Computed values

Crystal	Symmetry	Method	Result
ScPSe2S2	P-1, #2	r²SCAN+rVV10	Vzz at the Sc nucleus 1.70 ×10²¹ V/m²; EFG asymmetry parameter η at the Sc site 0.32; unsigned quadrupole coupling constant (QCC) of Sc 9.02 MHz; highest-frequency Sc NQR line 1.91 MHz; Vzz at the P nucleus -1.36 ×10²¹ V/m²; EFG asymmetry parameter η at the P site 0.29
C14H14Cl4O	P-1, #2	r²SCAN+rVV10	Vzz at the O nucleus -18.0 ×10²¹ V/m²; EFG asymmetry parameter η at the O site 0.33; unsigned quadrupole coupling constant (QCC) of O 11.2 MHz; highest-frequency O NQR line 3.28 MHz
Mg2Ru2In intermetallic	Cmmm, #65	r²SCAN	Vzz at the Mg nucleus -2.87 ×10²¹ V/m²; EFG asymmetry parameter η at the Mg site 0.85; unsigned quadrupole coupling constant (QCC) of Mg 13.8 MHz; highest-frequency Mg NQR line 3.75 MHz; Vzz at the Ru nucleus 3.43 ×10²¹ V/m²; EFG asymmetry parameter η at the Ru site 0.81
ZrCr2 intermetallic	Cmcm, #63	r²SCAN	Vzz at the Zr nucleus 3.66 ×10²¹ V/m²; EFG asymmetry parameter η at the Zr site 0.43; unsigned quadrupole coupling constant (QCC) of Zr 15.6 MHz; highest-frequency Zr NQR line 4.52 MHz